Simulation summary

Compound & Symmetry & Case & Method & Remark & Result \\
\hline
hexagonal titanium diboride & P6/mmm, No. 191 & Y substitutional on Ti (YTi), chemical potentials bounded by the elemental phases or spontaneous vacancy formation, competing compounds not considered & r2SCAN & not checked against measurements; may not be converged with the cell's size & dissolution energy of Y from bulk Y (Ti-rich) 2.90 eV; dissolution energy of Y from bulk Y (B-rich) -0.47 eV \\
interstitially incorporated Pd in amorphous WSi$_2$ & - & optimized from starting points in the largest free-volume pockets, avg. over sites & PBEsol on r2SCAN geometries & not checked against measurements; a learned potential made the glass & E$_{sol}$ (ref. bulk Pd) -1.25 eV \\
interstitially incorporated Ti in amorphous LaAlO$_3$ & - & net charge +3, Fermi energy at midgap, cell average over ground-state sites & DD-PBE0 on r2SCAN geometries & not checked against measurements; a learned potential made the glass & solution energy relative to an isolated Ti atom -8.09 eV \\
interstitially incorporated Zr in amorphous Hf$_{41}$Si$_{11}$N$_{48}$ & - & optimized from starting points in the largest free-volume pockets, avg. over sites & r2SCAN & not checked against measurements; a learned potential made the glass & E$_{sol}$ (ref. bulk Zr) 0.05 eV \\